Ag₂GeMgTe₄ [I4̄, #82], (101)-oriented surface
functional: r²SCAN+rVV10
remark: may be polar
specific surface energy: 0.44 J/m2

MgO₃V₂ [P3̄m1, #164]
functional: r²SCAN+U
compression modulus: 177 GPa

K2InAlSn4 [Cc]
functional: HSE06
calculated minimum direct band gap: 1.20 eV

ordered Cd₀.₅Zn₀.₅Sb [P2₁2₁2₁, #19], temperature: 300
functional: r²SCAN+rVV10
r2SCAN BTE lattice thermal conductivity along c at 300 K: 1.23 W m-1 K-1

Be₄C₅N₁₀Zn [I4̄, #82]
functional: r²SCANh
ε_inf: 3.46
frequency of the lowest-lying optic mode at the zone centre: 158 1/cm
highest Γ-point phonon frequency including LO–TO splitting: 2328 1/cm

CMoTc₆ [P2₁, #4]
functional: r²SCAN
calculated bandgap energy: 0.00 eV

Li2O2 [C2/m]
functional: r²SCAN
ΔH_f: -1.50 eV per atom
experiment: Li2O2 (P63/mmc): formation enthalpy -151.2 kcal/mol (298 K)

BO₃W [R3̄c, #167]
functional: HSE06
maximum local moment m_max: 1.51 μB
volume magnetization μ_0M: 0.00 T
energy of the lowest non-ferromagnetic order relative to the ferromagnetic state: -39 meV per magnetic atom

Cu3BO3 [R-3c]
functional: r²SCAN
calculated bandgap energy: 0.92 eV

Er₃F₁₅INa₂O₃Rb₅ [P3m1, #156], gap: G0W0
functional: the Bethe-Salpeter equation (on r²SCAN's bands)
Bethe-Salpeter binding energy E_b of the first singlet exciton: 2.223 eV
energy separation from S_1 to the first bright excitonic state: 0.000 meV
energy difference ΔE between the first non-dark singlet state and the lowest singlet state: 0.000 meV
total oscillator strength density of the lowest-lying bright exciton: 0.51 per nm³
first bright exciton's oscillator strength in its most strongly absorbed polarisation: 0.8 per nm³
singlet–triplet energy gap ΔE_ST: 1075.2 meV

AsGa₂Te [P3̄m1, #164]
functional: r²SCAN+rVV10
magnetization M: 0.00 μB per atom

BiHgNaSr [P4/nmm, #129]
functional: r²SCAN+rVV10
ΔH_f: -0.69 eV per atom

Sc3GaC [Pm-3m]
functional: r²SCAN
crystallographic density D_x: 4.04 g/cm^3
formation energy with respect to competing phases: -154 meV/atom
atomisation energy per atom: 5.29 eV per atom
density of states at the Fermi level: 0.07 per eV per atom

Ca₃SnTe₄ [Pm3̄m, #221]
functional: derived from perturbation theory for the dielectric response (r²SCAN)
refractive index for light polarised along the slowest principal axis: 3.59
mean Born dynamical charge on Sn: 6.65 e

CrV3N4 [P-6m2], (11-21) surface, no spin
functional: r²SCAN
specific surface energy: 3.10 J/m2

Cd₃Sb₄Sr₃ [I4̄3d, #220]
functional: r²SCANh
cell volume per atom: 29.9 A^3/atom

As₄BeCd [F222, #22], (010)-oriented surface
functional: r²SCAN
specific surface energy: 0.34 J/m2

C₄Sc₃ [I4/m, #87], (001)-oriented surface
functional: r²SCAN
specific surface energy: 1.78 J/m2

H₄KO₅Sb [P4/m, #83]
functional: G0W0 with spin-orbit coupling
calculated bandgap energy: 5.31 eV

BaInBrF [Cmcm]
functional: r²SCAN
crystallographic density D_x: 5.12 g/cm^3
atomisation energy per atom: 4.17 eV per atom
density of states at the Fermi level: 0.14 per eV per atom

B₂FeW₂ [P4/mbm, #127]
functional: r²SCAN
shear modulus G: 199 GPa
modulus of elasticity in tension: 495 GPa

Br₄SbSc₄Se [P3m1, #156]
functional: r²SCAN
ΔH_f: -1.65 eV per atom

InO₆Sb₃ [P2₁/c, #14]
functional: r²SCAN+rVV10
crystallographic density D_x: 6.00 g/cm^3
formation energy with respect to competing phases: 39 meV/atom
atomisation energy per atom: 4.34 eV per atom

Al₇Li [Fm3̄m, #225]
functional: PBEsol with the coupling to phonons
linear specific heat coefficient: 9.39 mJ/(mol K²)

matlockite-type BiClO
functional: HSE06
calculated bandgap energy: 3.58 eV
experiment: band gap 3.4 eV

GaO₄V [P2₁/c, #14]
functional: r²SCAN
crystallographic density D_x: 3.26 g/cm^3
formation energy with respect to competing phases: 15 meV/atom
atomisation energy per atom: 5.46 eV per atom

Ru₂ScSi₂ [I4/mmm, #139]
functional: r²SCAN
cell volume per atom: 15.7 A^3/atom

GaY₄Zn₃ [R3̄m, #166]
functional: G0W0 from r²SCAN
G0W0 quasiparticle lifetime of electrons 2 eV above the Fermi level: 4.2 fs
G0W0 electron inelastic scattering length at 2 eV: 1.7 nm
G0W0 electron inelastic scattering length at 5 eV: 0.6 nm
inelastic lifetime τ of 2 eV holes in the G0W0 approximation: 3.0 fs
hot-hole inelastic mean free path λ_h at 2 eV from one-shot GW: 1.4 nm

HfPtS₄ [P3̄m1, #164]
functional: r²SCAN+rVV10
ΔH_f: -1.12 eV per atom

Cs2SnGeTe4 [P21/c]
functional: r²SCAN+rVV10
largest eigenvalue of κ_lat (r2SCAN, phonon BTE, T = 300 K): 0.24 W m-1 K-1

O₆Rh₂V [P4₂/mnm, #136], double counting: fixed, bands: r2scan, kelvin: 600
functional: r²SCAN+DMFT at 600 K with a fixed double counting
relative resistivity variation (assumed scattering rate 1/τ → 0.1/τ): 66 %

CuMgHg2GaTe5 [C2221], temperature: 300
functional: r²SCAN+rVV10
largest eigenvalue of κ_lat (r2SCAN, phonon BTE, T = 300 K): 0.94 W m-1 K-1
isotope-pure κ_ph at T = 300 K, averaged over directions (BTE, r2SCAN): 0.78 W m-1 K-1
Γ_4ph/Γ_total of heat-carrying phonons (r2SCAN+vdW, 300 K): 29 %
Λ_50 at 300 K (phonon BTE, r2SCAN): 8.9 nm
aa component of the lattice thermal conductivity tensor at 300 K (BTE with r2SCAN force constants): 0.82 W m-1 K-1
b-axis κ_l at T = 300 K obtained by solving the BTE with the r²SCAN functional: 0.55 W m-1 K-1